- the reaction Si2H6* → 2 SiH3* on Ni/Si-terminated NiSi(111) precovered with 1.9 Me-amd per nm², 1.54 nm² cell, Me-amd: N,N'-dimethylacetamidinate: RPBE//rev-vdW-DF2 (remark: an adsorbed state may be short-lived; the search may have missed a lower arrangement of the layer; the barrier may be far too high, as the top wasn't joined to the reactant; getting through the layer probably has a higher barrier; no saddle, as the path falls straight to the products; the reactant is unbound in this method, so this means little) maximum energy along the proposed reaction path, relative to the adsorbed reactant 0.27 eV